Computed values

We ran HSE12s on the (0 0 1) surface of NiCu$_3$ (space group Pmmn, orthorhombic) (t$_{film}$ = 4.3 Å) and found that its density of states within about 0.2 eV of the Fermi energy is 0.324 states/eV per atom.
When Co$_2$NiSi$_3$ (space group P$\bar{3}$m1, trigonal) is calculated with MACE-MPA-0 (machine-learned potential), the V/N is 11 Å3/atom.